Computed values

formula	symmetry	functional	result
Ba3 In4 Rh4	No. 217	r²SCAN	bare intraband plasma frequency ħω_p 2.72 eV; position of the lowest plasmon resonance 9.98 eV; −ε_1/ε_2 at 633 nm 0.19; α_s (opaque sample) 46 %; T_vis of a 10 nm film 35 %; mean imaginary part of the interband dielectric function from 800 to 2500 nm 29
Pt5 Rh4 V4	No. 87	r²SCAN	density of states at the Fermi energy 0.73 per eV per atom
Cm(HF)(BF4)2F	P21/m	r2SCAN shifted to the HSE06 gap	optical absorption edge at 1 μm⁻¹ (direct transitions only) 7.95 eV; computed excess of the optical onset over the energy gap 0.03 eV; optical absorption edge at 10 μm⁻¹ (direct transitions only) 8.16 eV; linear absorption coefficient (direct transitions, 589 nm) 0.00 per μm; η_max of an ideal 0.5 μm thick solar cell (direct transitions only) 0.0 %
Ca1 F6 Fe1 Sn1	No. 102	r2SCAN+U	Fe local moment 3.42 Bohr magnetons
Pd5 Sb2 Sr2	No. 123	r²SCAN	computed band gap 0.00 eV
K1 Mn1 Se2	No. 2	r2SCAN+rVV10	formation energy per atom -1.00 eV/atom
Cs3 F6 K1 Rb2	No. 12	r²SCAN	2p orbital population per F atom (occupied states) 5.8; occupied F 2p band center relative to the valence band maximum -0.39 eV
C4H9ClN2	C2/c	r2SCAN+rVV10	effective mass of electrons 6.30 m_e
CdTi(SO4)3	R3c	r2SCAN shifted to the HSE06 gap	static refractive index n(0) 1.75; ε_∞ 3.05; optical constant n at 589 nm 1.80; Δn (long-wavelength limit) 0.020; birefringence (λ = 589 nm) 0.026; Abbe coefficient 20
NiC6N2H4Br2	No. 26	r2SCAN+rVV10	average atomic basin volume of nickel from Bader analysis 10.2 Å^3; average atomic basin volume of carbon from Bader analysis 10.6 Å^3; average atomic basin volume of nitrogen from Bader analysis 15.4 Å^3; average atomic basin volume of hydrogen from Bader analysis 5.8 Å^3; average atomic basin volume of bromine from Bader analysis 35.0 Å^3
NiRuIr2	P4/mmm	r²SCAN	interband contribution to ε_2 at 3 eV 20; interband contribution to ε_2 at 5 eV 5.7
G-phase Sc6Co16Si7	-	r²SCAN	average atomic basin volume of scandium from Bader analysis 10.9 Å^3; average atomic basin volume of cobalt from Bader analysis 13.0 Å^3; average atomic basin volume of silicon from Bader analysis 13.3 Å^3